Simulation summary

| compound | symmetry | case | theory | remark | result |
|---|---|---|---|---|---|
| product complex for the gas-phase ligand-exchange reaction Ga(CH3)3 + BBr3 → Ga(CH3)2Br + BBr2CH3 | - | calculated as a singlet | ωB97X-D3(BJ) | - | r(Ga–C) of the scissile bond 4.02 Å; Ga-C MBO (bond broken on reaction) 0.00; r(B–Br) of the scissile bond 2.12 Å; B-Br MBO (bond broken on reaction) 0.82; d(Ga–Br) for the bond formed by the reaction 2.52 Å; Mayer bond order of the new Ga–Br bond made by the reaction 0.50 |
| wurtzite AlN | P63mc | Pd on Al's site, charge +2, spin 1/2, about Cs symmetry, nucleus: Pd with 4 N at 1.96 to 2.00 Å, part of the defect and with the most spin | PBEsol on HSE06 geometries | - | local spin population from Voronoi analysis 0.344 electrons |
| hydroxylated m-ZrO2(-111), 4.5 bridging OH groups per nm² | - | ordered monolayer of the aminosilane C22H49NSi (O-H* + R-SiMe2(NMe2) → O-SiMe2R* + HNMe2, R = octadecyl), 2.25 molecules/nm², 1 per cell | optB88-vdW on rev-vdW-DF2 geometries | not checked against measurements; includes a rearrangement of the surface | reaction energy per molecule relative to the uncoated surface and gas-phase molecules (negative = favorable) -3.04 eV |
| aqueous cleavage of the Si-N bond of the silicon oxynitride cluster model Si(OSiH3)2(NH2)-NHSiH3 by two HF | - | explicit solvation by 3 extra waters, 1 molar etchant in preassociated form, associative channel | LC-ωPBE-D3(BJ)/SMD//B3LYP-D4 | this method missed its lab check; in ωB97M-V/SMD it lies below a neighboring minimum, so is no barrier from that side | ΔG‡ for Si-F bond formation via TS3 measured from the separated reactants at 25 °C -18.7 kJ/mol; G_rel of the 4th TS (Si–N bond-breaking step, 25 °C, separated reactants as reference) -46.9 kJ/mol |
| CH3CH(CH2)CH3(ads) → CH3C(CH2)CH3(ads) + H(ads) on θ-CuAl2(001) (Al termination, N precoverage 8.2 nm⁻²) | - | surface cell area 1.46 nm² | RPBE//rev-vdW-DF2 | the surface itself rearranges; the layer rearranges into a higher form than its reference, and a lower one may exist; the layer rearranges into a lower form than its reference; the layer has a lower arrangement that the search missed; the search may have missed a lower arrangement of the layer; may include a further rebuilding of the surface | activation energy of the reverse reaction from the separately adsorbed products 0.94 eV |
| amorphous indium gallium zinc oxide with an atomic ratio of In:Ga:Zn = 1:3:6 | - | Zn atom (bonded to 4 O; 2.02 Å from the defect) at an O vacancy holding one H (charge +1; as H on metal; the missing O was bonded to 1 Ga and 3 Zn; nearest metals Ga at 1.7 Å, Zn at 2.0 Å, Zn at 2.1 Å, Zn at 2.6 Å and Zn at 3.4 Å) | LAK on r2SCAN geometries | such values missed their lab check; a learned potential made the glass | ⁶⁷Zn quadrupolar coupling constant C_Q 34.0 MHz |
| HBr adsorbed on the clean Cu(110) surface | - | coverage 0.93 per nm², reacted: split into Br (on Cu) and H (on Cu), 1 Br-H bond opened | RPBE | the same calculation in r2SCAN+rVV10 missed its lab check | E_ads for reactive adsorption from the gas phase (negative if exothermic) -1.34 eV |
| Cu substituting for Al at the coincidence interface of RuAl(110) with O-terminated α-quartz SiO2(0001) | - | one solute atom per 1.26 nm², matched at 10:6 surface cells, rotated by 0°, SiO2 strained by 1.1% and -1% | RPBE | the same calculation in r2SCAN missed its lab check; an idealized interface, with no sites tried inside the SiO2; the partner has distorted; the host has moments that may be an artifact; the interface was relaxed in a higher electronic state; the conductor would break within itself first; the fracture surfaces are metastable; the bare oxygen-rich face may have a lower form | effect of solute on work of separation, per solute atom, Rice-Wang (positive = cohesion-enhancing, negative = embrittling), RuAl-side fracture surface carrying the solute -0.67 eV |
| elementary step SiHI3* → SiI3* + H* at the Co/Si-terminated (110) surface of CoSi2 | - | - | optB88-vdW//rev-vdW-DF2 | the same calculation in rev-vdW-DF2 missed its lab check; it probably has a faster way to split; the saddle is mainly another motion than the bond's breaking | forward activation barrier from the adsorbed reactant 0.23 eV; ETS relative to the gas-phase reactant -0.92 eV |
| 3C-SiC | F-43m | Mo_Si center, μ_tot(q = +2) = 0 μB, μ_tot(q = +1) = 1 μB | r2SCAN meta-GGA | - | mass-weighted lattice relaxation ΔQ between the +2 and +1 charge states 0.55 amu^½ Å; largest atom displacement on changing charge state, +2/+1 0.05 Å |
| low-density amorphous InGaZnO4 (5.53 g/cm³) | - | O atom (neighbours Ga at 2.00 Å (which has 5 O), In at 2.11 Å (4 O), Zn at 2.14 Å (4 O), In at 2.26 Å (5 O); 2.76 Å from the defect) at an O vacancy (charge +2; the missing O was bonded to 2 In, 1 Ga and 1 Zn; nearest metals Ga at 2.0 Å, Zn at 2.0 Å, In at 2.2 Å, In at 2.7 Å and In at 2.8 Å), spectral broadening 1 eV, measured ZnO peak used as the energy calibration standard | r2SCAN with half a core hole | such values missed their lab check; a learned potential made the glass | E_onset (O K-edge, σ = 0.25 Mb) 531.26 eV; O K-edge XAS centroid (528–548 eV) 538.38 eV; 1st peak energy in O K-XANES (of 4 peaks) 533.7 eV; O K-edge absorption peak energy (2nd of 4 peaks) 536.1 eV; O K-edge XAS peak energy E_peak (3rd of 4) 538.1 eV; location of the 4th of 4 maxima in the O K-edge absorption cross-section 542.4 eV |
| amorphous In2O3 | - | O atom (bonded to 4 In at 2.12 to 2.55 Å), quenched, defect-free, sample ID 5 | HSE06 on r2SCAN geometries | such values missed their lab check; a learned potential made the glass | C_Q(¹⁷O) -1.88 MHz |
| MgO | Fm-3m | Pb_Mg center, charge +1, spin 1/2, about Oh symmetry, nucleus: Pb with 6 O at 2.24 Å, part of the defect and with the most spin | PBEsol on HSE06 geometries | the isotropic part lacks core polarization | isotropic ²⁰⁷Pb hyperfine coupling a 36362 MHz; anisotropic ²⁰⁷Pb hyperfine constant b (A∥ = a + 2b) 0.00 MHz |
| amorphous Ga-Zn-O with Ga:Zn = 1:5 | - | Zn atom (bonded to 4 O; 3.16 Å from the defect) at an O vacancy holding one H (charge -1; as H on metal; the missing O was bonded to 5 Zn; nearest metals Zn at 2.0 Å, Zn at 2.0 Å, Zn at 2.2 Å, Zn at 2.4 Å and Zn at 2.5 Å) | LAK on r2SCAN geometries | such values missed their lab check; a learned potential made the glass; it may ionize in a larger cell; metals trap two of the electrons, and in HSE06 such forms are almost never as stable as charge +1 | ⁶⁷Zn quadrupolar coupling constant C_Q -12.2 MHz |
| polar orthorhombic (Pca21) HfO2 with Mg on 6.25% of the cation sites and Ta on 12.5% of the cation sites | - | unstressed, a single quasi-random Hf26Ta4Mg2O64 supercell, uniform P reversal in which polar and spacer layers trade places | HSE06 on r2SCAN+rVV10 geometries | not checked against measurements; may be too low, as this method's own top may lie elsewhere | barrier height for polarization switching 22.5 meV per formula unit |
| ligand-elimination step Ni(CH2CHCH2)* + O* → Ni* + CH2CHCH2O* on Ni(111) | - | - | harmonic transition-state theory on optB88-vdW//rev-vdW-DF2 | the same calculation in rev-vdW-DF2 missed its lab check on barriers; only an estimate, as no saddle converged | log10 of the forward rate constant in s⁻¹ at 200 °C, per site at unit coverages -3.2; log10 of the forward rate constant in s⁻¹ at 300 °C, per site at unit coverages -0.5; log10 of the forward rate constant in s⁻¹ at 400 °C, per site at unit coverages 1.4; log10 of the reverse rate constant in s⁻¹ at 300 °C, per site at unit coverages 8.2 |
| the reaction Ni(dmap)2* → Ni(dmap)* + dmap* on Al/Ni-terminated NiAl(110) precovered with 1.2 dmap per nm² | - | 1.64 nm² cell, dmap: 1-dimethylamino-2-propoxide | rev-vdW-DF2 | this method missed its lab check on clean surfaces' barriers; the layer has a lower arrangement that the search missed; the search may have missed a lower arrangement of the layer; the clean surface was searched harder than the layer; DFT didn't follow the whole path; the clean surface's value is doubtful; it binds differently on the clean surface | TS energy shift, covered minus clean surface, gas-referenced -0.14 eV |
| amorphous indium gallium zinc oxide with an atomic ratio of In:Ga:Zn = 10:1:1 | - | In atom (bonded to 6 O at 2.07 to 2.39 Å), quenched, defect-free, sample ID 5 | r2SCAN meta-GGA | such values missed their lab check, which had only other elements; a learned potential made the glass | ¹¹⁵In NMR quadrupolar coupling parameter C_Q -131 MHz; ηQ 0.42 |
| wurtzite GaN | P63mc | As_N-Ca_Ga complex, spin-1/2 center with charge +2 and roughly C1 symmetry | PBEsol on HSE06 geometries | - | integrated spin density summed over all As sites 0.36 electrons; integrated spin density summed over all Ca sites 0.02 electrons; integrated spin density summed over all Ga sites 0.13 electrons; integrated spin density summed over all N sites 0.49 electrons |
| the gas-phase dissociative electron attachment e⁻ + Zr(NHMe)(NMe2)3 → Zr(NHMe)(NMe2)2 + NMe2⁻ | - | - | ωB97M-V//ωB97X-D3(BJ) | not checked against measurements | reaction threshold energy from thermochemistry at 0 K 3.29 eV |
| Zn4SeS3 | P-43m | Sn on S's site, an ordered alloy, with the pure elements as reservoirs | HSE06 hybrid DFT | not checked against measurements | charge-state -1 formation energy (EF at the VB maximum) 6.97 eV; charge-state -2 formation energy (EF at the VB maximum) 9.78 eV |
| oxidation of the Si-H bond of SiH2(GeH3)-H (SiGe cluster model) by peracetic acid(aq) with HF(aq) | - | +3 explicit H2O, [etchant] = 1 mol/L, preassociated, alternative to the lowest path, single-step oxidation | PBE0-D3(BJ)/SMD//B3LYP-D4 | this method missed its lab check | activation free energy at 25 °C (largest rise from the reactants or any earlier minimum) 114.1 kJ/mol |
| OsAl | Pm-3m | one Ar atom captured by the Al monovacancy, Ar coordinated by 7 Al + 4 Os, with an Os_Al antisite, including the vacancy formation energy, μ_Ar from Ar gas, μ_Al of elemental Al | r2SCAN+rVV10 on rescaled r2SCAN geometries | not checked against measurements | dissolution energy neglecting zero-point vibrations 9.32 eV; energy of solution corrected for zero-point vibrations using r2SCAN frequencies 9.35 eV |
| the aqueous conversion of [Zr(C4H5NO4)(OH)2(H2O)2] (distorted pentagonal bipyramidal, singlet, ligand bound by 1 amine N and 2 carboxyl O) to [Zr(C4H5NO4)(OH)2(H2O)] (octahedral, singlet, ligand bound by 1 amine N and 2 carboxyl O) | - | balanced by liquid water; ligand, in any protonation state: L-aspartate | LC-ωPBE-D3(BJ)/SMD//B3LYP-D4 with no outer waters | not checked against measurements | standard free energy change ΔG° at 25 °C -7.4 kJ/mol |